Calculated properties

compound & symmetry & case & theory & remark & result \\
\hline
rhombohedral TaTlF$_6$ & R$\bar{3}$m & (11$\bar{2}$0) surface plane, 3.9 Å film & PBEsol & - & E$_{surf}$ 0.07 J/m^2 \\
SrPtCuAl5 & Imm2 & (010) surface, 18.2 Å film & r2SCAN+D3(BJ)-ATM+SOC & - & WF 3.91 eV \\
trigonal Sn$_2$PbS$_3$ & P$\bar{3}$m1 & In$_\text{Pb}$ defect, 1 in 4 & mBEEF & doubtful: it includes the strain energy of another functional's geometry & substitution energy E$_{sub}$ 0.39 eV \\
triclinic Pb$_7$S$_2$Se$_3$Te$_2$ & P$\bar{1}$ & Bi$_\text{Se}$ defect (site 1 of 2), 1 in 6 & SCAN & doubtful: it includes the strain energy of another functional's geometry & substitution energy E$_{sub}$ 2.04 eV \\
CsCrTe2 & R-3m & - & SevenNet-0 (machine-learned potential) & - & shear modulus (VRH average) 10.78 GPa; modulus of elasticity (Hill average) 28.39 GPa; elastic constant C$_{11}$ 45.85 GPa; elastic constant C$_{12}$ 16.85 GPa; elastic constant C$_{13}$ 17.22 GPa; elastic constant C$_{33}$ 39.12 GPa \\
monoclinic MnTaTi$_4$ & C2/m & - & optPBE-vdW & - & DOS within ~0.2 eV of E$_F$ 0.975 states/eV per atom \\
orthorhombic PtNbSi & Pnma & (1 1 0) surface plane, 8.2 Å film & EV93 & - & WF 3.86 eV \\
MnGa12 & Im-3 & - & MACE-MPA-0 (machine-learned potential) & - & polycrystalline longitudinal sound velocity 3.416 km s⁻¹; transverse sound velocity v$_t$ of the polycrystalline aggregate 1.697 km s⁻¹; Debye temperature from elastic wave velocities 218.0 K \\
LaIrSn3 & I4mm & (100) surface, 11.9 Å film & HSE06 & - & computed band gap E$_g$ 0.00 eV \\
tetragonal Au$_8$Ti & I4/mmm & - & SevenNet-0 (machine-learned potential) & - & shear modulus (VRH average) 10.64 GPa; modulus of elasticity (Hill average) 31.13 GPa; elastic constant C$_{11}$ 150.6 GPa; elastic constant C$_{12}$ 136.3 GPa; elastic constant C$_{13}$ 134.8 GPa; elastic constant C$_{33}$ 155.7 GPa \\
AgMnSe2 & P-3m1 & (10-10) surface, 13.0 Å film & optB88-vdW & doubtful: it includes the strain energy of another functional's geometry & E$_{surf}$ 0.61 J/m^2 \\
NaTaO3 & Cmcm & neutral O vacancy (site 3 of 3), 40-atom cell, from the pure elements & SCAN+rVV10 & doubtful: it includes the strain energy of another functional's geometry & E$_{form}$ 6.68 eV \\
monoclinic Al$_7$Mg$_2$Ca$_3$ & C2/m & (1 0 0) surface plane, 13.8 Å film & HSE03 & - & DOS within ~0.2 eV of E$_F$ 0.377 states/eV per atom \\
tetragonal HgCd$_4$Se$_5$ & I$\bar{4}$m2 & - & PBEsol & - & formation energy -0.49 eV/atom \\
Cs2N3Br & P4/mbm & (100) surface, 9.4 Å film & HSEsol & doubtful: it includes the strain energy of another functional's geometry & E$_{surf}$ 0.15 J/m^2 \\
rhombohedral WNb$_2$TaS$_8$ & R3m & Br$_\text{S}$ defect (site 5 of 8), 1 in 24 & PET-OMAD-S (machine-learned potential) & doubtful: it includes the strain energy of another functional's geometry & substitution energy E$_{sub}$ -0.12 eV \\
tetragonal CuRhScSi$_2$ & I$\bar{4}$m2 & (1 0 0) surface plane, 7.7 Å film & r2SCAN & - & computed band gap E$_g$ 0.00 eV \\
tetragonal AlGa$_2$Ag$_3$Se$_6$ & I$\bar{4}$ & - & SOGGA & - & computed band gap E$_g$ 0.56 eV \\
monoclinic Ca$_5$SrO$_6$ & C2/m & (0 1 0) surface plane, 10.3 Å film & r2SCAN+D3(BJ)-ATM & - & valence band maximum below the vacuum level 3.85 eV \\
monoclinic Ga$_2$Se$_5$ & C2/m & sheet, 1 layer & r2SCAN+D4 & - & computed lowest direct bandgap 1.927 eV \\
TiGaAl & I41/amd & (001) surface, 18.0 Å film & HSE06 & - & WF 4.24 eV \\
tetragonal NiRh$_5$Ir$_4$ & P4/mmm & - & PBEsol & - & DOS within ~0.2 eV of E$_F$ 1.227 states/eV per atom; shear modulus (VRH average) 188.4 GPa; modulus of elasticity (Hill average) 472.9 GPa; elastic constant C$_{11}$ 601.6 GPa; elastic constant C$_{12}$ 152.0 GPa; elastic constant C$_{13}$ 230.1 GPa \\
monoclinic Hf$_4$S$_3$Se$_5$ & Pm & P$_\text{Se}$ defect (site 2 of 5), 1 in 10 & optB88-vdW & doubtful & computed maximum gap around the Fermi energy 0.219 eV \\
tetragonal InMgBa$_4$ & P4/mmm & (1 1 0) surface plane, 9.0 Å film & HSE06 & doubtful: it includes the strain energy of another functional's geometry & E$_{surf}$ 0.38 J/m^2 \\